First-principles data

baddeleyite (ZrO₂), Zn on the Zr site (ZnZr) / DD-RSH-CAM (remark: this charge state isn't settled) / nearest-neighbour Zn–O distance, charge state +2 1.97 angstrom / distance of the Zn atom from the lattice site, charge +2 0.82 angstrom / nearest-neighbour Zn–O distance, charge state +1 1.99 angstrom / distance of the Zn atom from the lattice site, charge +1 0.56 angstrom / nearest-neighbour Zn–O distance, charge state 0 2.00 angstrom / distance of the Zn atom from the lattice site, charge 0 0.31 angstrom
EtI adsorbed on Ru(0001), with a quarter layer of O in hcp hollows (2×2), coverage 0.99 per nm², intact / r2SCAN+rVV10 / deformation energy of the substrate 0.04 eV / deformation energy of the adsorbate 0.01 eV / interaction energy of the deformed adsorbate and surface -1.47 eV / dispersion component of the adsorption energy from the nonlocal correlation functional -0.48 eV
β-Si₃N₄ (#176), pair made of C on the Si site and H in an interstitial position (C_Si–Hᵢ), charge +1, atom: N with 1 C at 1.37 Å and 2 Si at 1.82 Å, 1.4 Å from the defect / HSE06 ΔSCF on r2SCAN geometries (remark: such values missed their lab check) / N 1s core-level shift relative to the same site in the perfect crystal 2.05 eV / N 1s core-level shift with respect to the site-averaged pristine bulk value 2.15 eV
O adatom on Al(111) / transition-state theory on PBEsol with r2SCAN+rVV10's prefactor (remark: the same calculation in r2SCAN+rVV10 missed its lab check on barriers) / hopping rate per path in the easiest direction at 25 °C 0.32 s⁻¹ / hopping rate per path in the easiest direction at 100 °C 160 s⁻¹ / hopping rate per path in the easiest direction at 250 °C 200000 s⁻¹ / hopping rate per path in the easiest direction at 400 °C 1e+07 s⁻¹